Calculated properties

Compound & Space group & Method & Result \\
\hline
KCaHoBr$_{6}$ & #163 & r²SCAN+rVV10 & electrons per atom (filled shells, K 3p) 6.0; band centre from the valence band top (filled shells, K 3p) -11.58 eV; electrons per atom (filled shells, Ho 5d) 1.7; electrons per atom (filled shells, Br 4p) 5.6; band centre from the valence band top (filled shells, Br 4p) -1.04 eV \\
Ba3Sc(CO3)F7 & Cmcm & r2SCAN & electrons per atom (filled shells, O 2p) 4.8; band centre from the valence band top (filled shells, O 2p) -2.38 eV; electrons per atom (filled shells, F 2p) 5.8; band centre from the valence band top (filled shells, F 2p) -2.65 eV \\
ScTi$_{2}$InC & #123 & r2SCAN & electrons per atom (filled shells, Sc 3d) 1.9; band centre from the Fermi level (filled shells, Sc 3d) -2.34 eV; electrons per atom (filled shells, Ti 3d) 2.8; band centre from the Fermi level (filled shells, Ti 3d) -1.97 eV; electrons per atom (filled shells, In 5s) 1.2; band centre from the Fermi level (filled shells, In 5s) -6.37 eV \\
RhIr$_{2}$Sn$_{4}$ & #166 & r2SCAN & electrons per atom (filled shells, Rh 4d) 8.4; band centre from the Fermi level (filled shells, Rh 4d) -2.32 eV; electrons per atom (filled shells, Ir 5d) 8.2; band centre from the Fermi level (filled shells, Ir 5d) -2.69 eV; electrons per atom (filled shells, Sn 5s) 1.4; band centre from the Fermi level (filled shells, Sn 5s) -7.67 eV \\